{"compound": "Ru(0001) with one hcp-bound O atom per four top-layer Ru atoms (2×2 periodicity)", "system": "surface Ru atom (bonded to 9 Ru, and to N of the adsorbate; 1.1 Å below the adsorbate-free surface's top heavy atom; one of 2 alike) beside intact adsorbed SiH2(NMe2)2, coverage 0.99 per nm²", "method": "r²SCAN on r²SCAN+rVV10 geometries", "remark": "at best metastable, as a reacted form is lower; a bond of the surface opens", "Bader charge on Ru in the ground state [e]": 0.17, "atoms-in-molecules (AIM) charge on Ru with the core vacancy present and its charge counted [e]": -0.13, "range of initial-state Ru 3d5/2 core-level shifts among like atoms (max − min) [eV]": 0.18}